First-principles data

diamond-cubic Ge, defect pair of fluorine in an interstitial position and fluorine in an interstitial position (F_i–F_i), at the measured lattice, charge 0, C2h symmetry, atom: one of the defect's two F, with 2 Ge and 1 F as neighbours; r2SCAN (remark: the cell may be too small); on-site force constant along the stiffest axis (all other atoms fixed) 7.93 eV/Å²; self-force constant along the middle principal axis with the rest of the lattice frozen 7.68 eV/Å²; on-site force constant along the softest direction (all other atoms fixed) 1.02 eV/Å²
4H-SiC, defect pair of a magnesium dopant on a silicon site and a boron dopant on a silicon site (Mg_Si–B_Si), 4H polytype, charge -1, C1 symmetry, atom: the defect's B, with 4 C as neighbours; r2SCAN (remark: the ground state's spin is unsure); on-site force constant along the stiffest axis (all other atoms fixed) 18.2 eV/Å²; self-force constant along the middle principal axis with the rest of the lattice frozen 15.2 eV/Å²; on-site force constant along the softest direction (all other atoms fixed) 11.4 eV/Å²
ferroelectric orthorhombic HfO2, defect pair of hydrogen in an interstitial position and a carbon dopant on an oxygen site (H_i–C_O), charge +1, at a 3-fold site of O, C1 symmetry, atom: the defect's C, with 1 H, 1 O and 2 Hf as neighbours; r2SCAN; on-site force constant along the stiffest axis (all other atoms fixed) 40.3 eV/Å²; self-force constant along the middle principal axis with the rest of the lattice frozen 27.4 eV/Å²; on-site force constant along the softest direction (all other atoms fixed) 13.2 eV/Å²
zincblende GaAs, lithium dopant on a gallium site (Li_Ga), charge -2, Td symmetry, atom: the defect's Li, with 4 As as neighbours; r2SCAN; on-site force constant along the stiffest axis (all other atoms fixed) 4.91 eV/Å²; self-force constant along the middle principal axis with the rest of the lattice frozen 4.90 eV/Å²; on-site force constant along the softest direction (all other atoms fixed) 4.90 eV/Å²
wurtzite GaN in P63mc, F on N's site next to a vacancy of Ga, charge +1, Cs symmetry, atom: the defect's F, with 3 Ga as neighbours; r2SCAN (remark: the ground state's spin is unsure); on-site force constant along the stiffest axis (all other atoms fixed) 6.22 eV/Å²; self-force constant along the middle principal axis with the rest of the lattice frozen 5.58 eV/Å²; on-site force constant along the softest direction (all other atoms fixed) 3.75 eV/Å²
wurtzite ZnO in P63mc, P on O's site, charge -1, C3v symmetry, atom: the defect's P, with 4 Zn as neighbours; r2SCAN; on-site force constant along the stiffest axis (all other atoms fixed) 16.4 eV/Å²; self-force constant along the middle principal axis with the rest of the lattice frozen 16.2 eV/Å²; on-site force constant along the softest direction (all other atoms fixed) 15.5 eV/Å²
zircon-type ZrSiO4, defect pair of hydrogen in an interstitial position and the zirconium vacancy (H_i–V_Zr), charge -1, C1 symmetry, atom: the defect's H, with 1 O as neighbours; r2SCAN; on-site force constant along the stiffest axis (all other atoms fixed) 43.4 eV/Å²; self-force constant along the middle principal axis with the rest of the lattice frozen 2.75 eV/Å²; on-site force constant along the softest direction (all other atoms fixed) 1.20 eV/Å²; harmonic ZPE(H) − ZPE(D) 85 meV
zinc-blende InP in F-43m, Be on In's site next to Se on P's site, charge 0, C3v symmetry, atom: the defect's Be, with 3 P and 1 Se as neighbours; r2SCAN; on-site force constant along the stiffest axis (all other atoms fixed) 6.73 eV/Å²; self-force constant along the middle principal axis with the rest of the lattice frozen 6.73 eV/Å²; on-site force constant along the softest direction (all other atoms fixed) 2.90 eV/Å²
zincblende AlAs in F-43m, No. 216, defect pair of a tellurium dopant on an arsenic site and a silicon dopant on an aluminum site (Te_As–Si_Al), charge 0, C3v symmetry, atom: the defect's Si, with 3 As and 3 Al as neighbours; r2SCAN; on-site force constant along the stiffest axis (all other atoms fixed) 10.6 eV/Å²; self-force constant along the middle principal axis with the rest of the lattice frozen 10.6 eV/Å²; on-site force constant along the softest direction (all other atoms fixed) 5.58 eV/Å²